Computed values

Within r2SCAN+rVV10 with HSE06 band edges, an oxygen-for-sulfur substitution (O<sub>S</sub>) in 1T-platinum(IV) sulfide (space group P-3m1) (in the growth that favours it most) is found to have a formation energy ΔE<sub>f</sub> with the Fermi level at the center of the bandgap of 1.26 eV. Within r²SCAN, the (10-2) face of BiMgVO<sub>5</sub> (space group P2<sub>1</sub>/c) (O termination above BiO, O, V, Mg and O) is found to have an outward relaxation of surface O atoms relative to the slab center of 1.02 Å. Within r²SCAN, the (101) face of La<sub>3</sub>Cu<sub>2</sub>Sn<sub>2</sub> (space group Immm) (La termination above La and Sn) is found to have a work function Φ of 2.77 eV. Within r²SCAN, the (010) face of NaUP<sub>3</sub>O<sub>11</sub> (space group P2<sub>1</sub>/c) (Na (out of NaO) termination above O (out of NaO), 2 O, O, O, P, PO, O, U, PO, 2 O, O, O, 2 O, PO, U, O, PO, P, O, O, 2 O, NaO, NaO and 2 O) is found to have an E<sub>SS</sub> − E<sub>V</sub> (filled surface states) of 0.24 eV, an empty surface state depth below E<sub>C</sub> of 0.33 eV and a half the trace of the surface stress tensor (tensile positive) of 0.0 N/m. Ag<sub>2</sub>Ni<sub>2</sub>AsO<sub>6</sub> (space group C2/m) was studied in r²SCAN, where its spontaneous magnetization equals 0.26 T and its spin polarisation at the Fermi level equals 100 %. A neutral phosphorus monovacancy (V<sub>P</sub>) in BeSnP<sub>2</sub> (space group I-42d) (P-rich) was studied in r²SCAN, where its defect formation enthalpy ΔH<sub>f</sub> equals 2.12 eV. A lead-for-bismuth substitution (Pb<sub>Bi</sub>) in Ca<sub>2</sub>Bi<sub>2</sub>Se<sub>5</sub> (space group P-3m1) (in the growth that favours it most) was studied in r2SCAN+rVV10 with HSE06 band edges (remark: further charges may be stable), where its formation energy ΔE<sub>f</sub> with the Fermi level at the center of the bandgap equals 0.07 eV. The (010) surface of BaZnCl4 (space group Pbcn) (ending in 2 Cl over Ba, from the bulk band edges) was studied in HSE, where its ionization energy equals 8.27 eV. An oxygen monovacancy (V<sub>O</sub>) in TeSO<sub>4</sub> (space group Ima2) (site 8c at 0.07 0.64 0.5, in the growth that favours it most) was studied in r2SCAN with HSE06 band edges (remark: By its imaginary polar vibration the perfect crystal would distort at 0 K, and these numbers are for the undistorted form), where its formation energy ΔE<sub>f</sub> with the Fermi level at the center of the bandgap equals 1.01 eV. Within HSE, a complex of a hafnium monovacancy and an interstitial hydrogen atom (V<sub>Hf</sub>–H<sub>i</sub>) in monoclinic hafnium dioxide (remark: the host may rearrange around v_Hf–H_i(+1); the host may rearrange around v_Hf(0)) is found to have an association energy (> 0 is attractive) for V<sub>Hf</sub><sup>0</sup> + H<sub>i</sub><sup>1+</sup> ⇌ (V<sub>Hf</sub>–H<sub>i</sub>)<sup>1+</sup> of 0.85 eV. Within r2SCAN with HSE06 band edges, a silicon-on-beryllium antisite defect (Si<sub>Be</sub>) in chalcopyrite BeSiAs<sub>2</sub> (space group I-42d) (remark: further charges may be stable) is found to have a no. of unpaired e⁻ (charge +2) of 0.00, a no. of unpaired e⁻ (charge +1) of 1 and a no. of unpaired e⁻ (charge 0) of 0.00. The (001) surface of SrCo2(PO4)2 (space group P-1) (ending in O over Co) was studied in r2SCAN+U, where its surface energy γ equals 0.62 J m-2.